Calculations on a surface Zn atom (bonded to 4 O; 1.2 Å below the adsorbate-free surface's top heavy atom) beside intact adsorbed H2S on (0001)-oriented wurtzite-phase ZnO, surface-hydroxylated to 5.6 bridging OH groups/nm² (at a coverage of 0.92/nm²) with r²SCAN ΔSCF on r²SCAN+rVV10 geometries (remark: its lab check passed, but had no case like this; the slab has an unscreened polarization field; the slab's own field lowers the top's lines by roughly 0.2 eV against the substrate's; at best metastable, as a reacted form is lower; a bond of the surface opens) yield a Zn 2p3/2 binding energy shift relative to the substrate peak of 0.03 eV and a Zn 2p3/2 BE shift from the substrate line (initial-state part only) of -0.20 eV.